MACE-MPA-0 (machine-learned potential) gives a neutral O monovacancy in BCT-ZnO (32-atom cell, Zn-rich) an E_form of 1.11 eV. r2SCAN+rVV10 gives a neutral Nb interstitial in NbW2MoSe8 (Pmm2) (24-atom cell, from the pure elements) (remark: doubtful: the cells may differ in a second way, such as a distortion that only some of them made, so their differences needn't come from the stated change) an E_form of 0.96 eV. LAK predicts that a neutral Si monovacancy (site 2 of 2) in GeSi3O8 (C2) (24-atom cell, from the pure elements) (remark: doubtful: it includes the strain energy of another functional's geometry) has an E_form of 15.88 eV. GGA-PBEsol gives a neutral N monovacancy (next to 3 Hf and 3 Ti) in Ti2HfCN2 (Cm) (under -1.5% of biaxial strain in the (11-20) plane, 24-atom cell, from the pure elements) an E_form of 3.08 eV. PW91 gives a neutral As-on-In antisite in wurtzite InAs (P63mc) (under -3% of biaxial strain in the (0001) plane, 36-atom cell, In-rich) (remark: doubtful: it includes the strain energy of another functional's geometry) an E_form of 1.89 eV. PBE+D3 gives a neutral Si monovacancy (site 1 of 4) in GeSi2N4 (Pm) (28-atom cell, from the pure elements) (remark: doubtful: it includes the strain energy of another functional's geometry) an E_form of 11.24 eV. MACE-MPA-0 (machine-learned potential) predicts that a neutral Al monovacancy (next to 4 As) in Al3PAs2 (I-4m2) (30-atom cell, from the pure elements) has an E_form of 3.51 eV. r2SCAN+D3(BJ)-ATM gives a neutral N monovacancy in Th2N2Se (I4/mmm) (25-atom cell, from the pure elements) (remark: doubtful: it includes the strain energy of another functional's geometry) an E_form of 4.60 eV. GGA-PBE predicts that a neutral interstitial H atom in CrF3 (R-3c) (32-atom cell, Cr-rich) has an E_form of 1.18 eV. PET-OMat-S (machine-learned potential) predicts that a neutral S vacancy (next to 3 W) in a sheet of W2MoS6 (27-atom cell, from the pure elements) has an E_form of 2.99 eV. r2SCAN+SOC predicts that a neutral Si monovacancy (next to 3 Ge, 3 Mo, 2 Si and 2 W) in WMoGe2Si2 (Amm2) (36-atom cell, from the pure elements) (remark: doubtful: it includes the strain energy of another functional's geometry) has an E_form of 2.31 eV. PET-MAD-S 1.6 (machine-learned potential) predicts that a neutral P-on-Al antisite (next to 1 As and 3 Sb) in Al4P2AsSb (R3m) (32-atom cell, from the pure elements) has an E_form of 1.66 eV. r2SCAN+D3(BJ)-ATM predicts that a neutral Ru monovacancy in MoRu3 (P6_3/mmc) (24-atom cell, Mo-rich) (remark: doubtful: it includes the strain energy of another functional's geometry) has an E_form of 2.78 eV. GGA-PBE gives a neutral O interstitial in IrO2 (P42/mnm) (24-atom cell, O-rich) an E_form of 3.49 eV. DFT-LDA predicts that a neutral Zn-on-Cd antisite in CdZnO2 (P4/mmm) (32-atom cell, from the pure elements) (remark: doubtful: it includes the strain energy of another functional's geometry) has an E_form of -0.96 eV. DFT-LDA predicts that a neutral Ga monovacancy (site 4 of 5) in Ga5PAs4 (Cm) (30-atom cell, from the pure elements) has an E_form of 3.21 eV.